{"formula": "thallium manganese trichloride (010) surface", "sg": "Pnma", "case": "7.5 Å film", "xc": "DFT (PBEsol)", "total magnetic moment per atom [μB per atom]": 1.00}
{"formula": "GdNaSe₂ (11-20) surface", "sg": "R-3m", "case": "8.3 Å film", "xc": "DFT (PBEsol)", "total magnetic moment per atom [μB per atom]": 1.75}
{"formula": "LaCrF6", "sg": "Fm-3m", "xc": "HSE06 hybrid DFT", "total magnetic moment per atom [μB per atom]": 0.38}
{"formula": "Al₆Fe₅Mn (010) surface", "sg": "Cmmm", "case": "6.1 Å film", "xc": "HSEsol", "total magnetic moment per atom [μB per atom]": 1.34}
{"formula": "EuZnSbF", "sg": "P4/nmm", "xc": "DFT (PBEsol)", "total magnetic moment per atom [μB per atom]": 1.74}
{"formula": "CuFeSb₂Te₂", "sg": "Pmc2₁", "xc": "HSE06 hybrid DFT", "remark": "not the ground state", "total magnetic moment per atom [μB per atom]": 0.50}
{"formula": "Heusler SnPd₂Dy", "xc": "SOGGA", "total magnetic moment per atom [μB per atom]": 1.20}
{"formula": "PtRhMnMg", "case": "thin (110)-oriented layer, about 9 Å thick, with Zn for the outermost Mg", "xc": "HSE06 hybrid DFT", "total magnetic moment per atom [μB per atom]": 1.24}
{"formula": "AlCo₃ (110) surface", "sg": "Fm-3m", "case": "7.9 Å film", "xc": "DFT (PBEsol)", "total magnetic moment per atom [μB per atom]": 1.00}
{"formula": "gadolinium orthotantalate (010) surface", "sg": "P2/c", "case": "5.5 Å film", "xc": "HISS", "total magnetic moment per atom [μB per atom]": 1.17}
{"formula": "CrSeI", "sg": "Pmmn", "xc": "r2SCAN meta-GGA", "total magnetic moment per atom [μB per atom]": 1.00}
{"formula": "Cu₄Ni₄Rh", "sg": "I4/mmm", "xc": "r2SCAN+rVV10", "total magnetic moment per atom [μB per atom]": 0.33}
{"formula": "CoIr₂Sc₃", "sg": "Cmmm", "xc": "r2SCAN+rVV10", "total magnetic moment per atom [μB per atom]": 0.05}
{"formula": "VFrTe₂ (001) surface", "sg": "C2/c", "case": "11.3 Å film", "xc": "r2SCAN meta-GGA", "total magnetic moment per atom [μB per atom]": 0.50}
{"formula": "IrLa₂MgO₆ (010) surface", "sg": "P2₁/c", "case": "11.2 Å film", "xc": "DFT (PBEsol)", "total magnetic moment per atom [μB per atom]": 0.10}
{"formula": "Ni₅Pt₆Mo (001) surface", "sg": "Immm", "case": "11.4 Å film", "xc": "DFT (PBEsol)", "total magnetic moment per atom [μB per atom]": 0.21}
{"formula": "MnTl₂Br₆", "sg": "Fm-3m", "xc": "PBEsol+SOC", "total magnetic moment per atom [μB per atom]": 0.33}
{"formula": "Pt₇Cr", "sg": "P-1", "xc": "DFT (PBEsol)", "total magnetic moment per atom [μB per atom]": 0.19}
{"formula": "K2NiCl5", "sg": "I4mm", "xc": "r2SCAN50", "total magnetic moment per atom [μB per atom]": 0.12}
{"formula": "Ni₄Pd", "case": "thin (110)-oriented layer, about 8 Å thick ({210} on the underlying cubic axes), with Co for the outermost Ni", "xc": "HSEsol", "total magnetic moment per atom [μB per atom]": 0.99}
{"formula": "LaIrAs2", "case": "(11-20) film, about 10 Å thick (on the ordered crystal's own axes), with Ce for the outermost La", "xc": "DFT (PBEsol)", "total magnetic moment per atom [μB per atom]": 0.09}
{"formula": "PbMn2O6", "sg": "P-31m", "case": "(11-20) surface, 4.9 Å film", "xc": "HSE12s", "remark": "not the ground state", "total magnetic moment per atom [μB per atom]": 0.44}
{"formula": "Cs2CrF6", "case": "(110) film, about 13 Å thick", "xc": "DFT (PBEsol)", "total magnetic moment per atom [μB per atom]": 0.22}
{"formula": "GdCsTe₄ (100) surface", "sg": "P4/nbm", "case": "13.5 Å film", "xc": "LDA+U", "total magnetic moment per atom [μB per atom]": 1.17}
{"formula": "potassium hexafluoroiridate(V)", "sg": "R-3m", "case": "(11-20)-oriented surface, 7.6 Å film", "xc": "DFT-LDA", "total magnetic moment per atom [μB per atom]": 0.25}
{"formula": "Co₄MoNb", "sg": "P-3m1", "xc": "DFT (PBEsol)", "remark": "doubtful", "total magnetic moment per atom [μB per atom]": 0.08}
{"formula": "Mg2V3O8", "sg": "C2/m", "xc": "DFT (PBEsol)", "total magnetic moment per atom [μB per atom]": 0.08}
{"formula": "VMnKF₆ (11-20) surface", "sg": "P312", "case": "10.9 Å film", "xc": "r2SCAN+rVV10", "total magnetic moment per atom [μB per atom]": 0.78}
{"formula": "CoFe₂Mn₃", "sg": "Cmm2", "xc": "r2SCAN meta-GGA", "remark": "doubtful: it relaxed to a cell whose proportions differ from the given one's by over 8%", "total magnetic moment per atom [μB per atom]": 3.05}
{"formula": "double perovskite ReLa₂LiO₆ (010) surface", "case": "8.5 Å film", "xc": "r2SCAN meta-GGA", "total magnetic moment per atom [μB per atom]": 0.20}
{"formula": "Ga₈Zn₄Mn", "sg": "Immm", "xc": "r2SCAN meta-GGA", "total magnetic moment per atom [μB per atom]": 0.23}
{"formula": "NiPd₂Pt₃Co₄ (110) surface", "sg": "P4/mmm", "case": "7.5 Å film", "xc": "HSE06 hybrid DFT", "remark": "doubtful: the cells may be in different spin or electronic states, so their differences needn't come from the stated change", "total magnetic moment per atom [μB per atom]": 1.19}